When a surface Mo atom (bonded to 10 Mo, and to O of the adsorbate; 0.1 Å above the adsorbate-free surface's top heavy atom; one of 3 alike) beside intact adsorbed Si(OEt)4 on bare Mo(110) (coverage 0.89 per nm²) is calculated with r2SCAN ΔSCF on r2SCAN+rVV10 geometries (remark: its lab check passed, but had no case like this; partly dissociated, with a bond stretched by over 18%), the Mo 3d5/2 core-level binding energy (CLBE, Fermi-level reference, aligned to one measured peak) is 227.86 eV, the XPS chemical shift of Mo 3d5/2 from the substrate component is -0.04 eV, the initial-state component of the Mo 3d5/2 binding energy shift with respect to the substrate line is 0.10 eV and the ΔBE_final(Mo 3d5/2) vs. substrate peak is -0.14 eV.